First-principles data

compound & space group & theory & result \\
\hline
hexagonal LaFe6Si6 & No. 191 & r²SCAN & shear modulus of elasticity 78.0 GPa; Young's modulus 197 GPa; ν 0.26; calculated density 6.05 g/cc; bulk modulus under hydrostatic loading 136 GPa; universal anisotropy index (5G_V/GR + KV/KR − 6) 0.71 \\
orthorhombic Ba2PdH6 & No. 64 & r²SCAN & mean Bader charge on barium atoms 1.47 e; mean Bader charge on palladium atoms -0.09 e; mean Bader charge on hydrogen atoms -0.47 e \\
NaLi2Ba3H9 & P-3m1 & r²SCAN & hole effective mass in the ab plane 0.51 m0; m*h,∥c 0.52 m0 \\
monoclinic Cu3Au2 & No. 12 & r²SCAN & unscreened free-carrier plasma energy ħω_p 8.08 eV; minimum Drude plasma frequency over polarization directions 7.94 eV; −ε1/ε2 at 633 nm 1.1; total solar absorptance of an opaque surface 22 %; visible light transmission (VLT) through a 10 nm film 40 %; energy width ΔE of the hyperbolic window 0.00 eV \\
tetragonal La4CoAu3 & No. 123 & r²SCAN & density of states at the Fermi level 0.83 per eV per atom \\
orthorhombic Pb2MnPaS5 & No. 36 & r²SCAN & average Bader volume per Pb atom 25.3 Å3; average Bader volume per Mn atom 13.1 Å3; average Bader volume per Pa atom 20.0 Å3; average Bader volume per S atom 28.3 Å3 \\
Rb2VCl4 & I4/mmm & r2SCAN+U+rVV10 shifted to the HSE06 gap & direct absorption onset at α = 1 μm⁻¹ 5.46 eV; computed optical absorption onset relative to Eg 1.43 eV; direct absorption onset at α = 10 μm⁻¹ 5.54 eV; direct-transition absorption coefficient α(589 nm) 0.00 per μm; η_max of an ideal 0.5 μm thick solar cell (direct transitions only) 0.0 % \\
trigonal BiSc(PO4)2 & No. 164 & HSE & computed bandgap energy 5.2 eV \\
orthorhombic LaSn5 & No. 71 & r²SCAN & per-atom electron population of the occupied La(5d) states 2.2; EF-referenced center of mass of the occupied La 5d partial DOS -2.33 eV; per-atom electron population of the occupied La(4f) states 0.2; EF-referenced center of mass of the occupied La 4f partial DOS -1.03 eV; per-atom electron population of the occupied Sn(5s) states 1.5; EF-referenced center of mass of the occupied Sn 5s partial DOS -6.99 eV \\
Li3MnTi2Se6 & P-1 & HSE & computed bandgap energy 1.2 eV \\
Y2RhIn8 & P4/mmm & r²SCAN & unscreened free-carrier plasma energy ħω_p 4.85 eV; minimum Drude plasma frequency over polarization directions 3.55 eV; lowest-energy plasmon 12.21 eV; −ε1/ε2 at 633 nm 0.19; total solar absorptance of an opaque surface 34 %; visible light transmission (VLT) through a 10 nm film 16 % \\
tetragonal La8SiSb5 & No. 82 & r2SCAN+rVV10 & computed band gap including spin-orbit coupling 0.00 eV \\